{"formula": "AlN", "case": "Si-on-N substitution (Si_N), defect charge +1, spin magnetic moment 2 μB", "xc": "DFT-PBEsol", "remark": "from a small supercell, whose images affect the defect strongly", "Si-Al bond length (2 nearest Al atoms) [angstrom]": 2.30, "interatomic distance r(Si–Al) to the 3rd closest Al atom [angstrom]": 2.30, "4th shortest Si–Al interatomic distance [angstrom]": 2.30}